Calculated properties

Crystal	Case	Method	Remark	⟨ICOHP⟩ of F–Si bonds, added F bound to 1 Si [eV]	Average covalent bond order ICOBI between F and Si for newly added F bonded to 1 Si
Si(111), Cl-capped at every top Si atom, with F in place of 0.9 Cl per nm²	simulation cell with a 1.15 nm² cross-section parallel to the surface	r²SCAN+rVV10	from a provisional projection	-8.11	0.67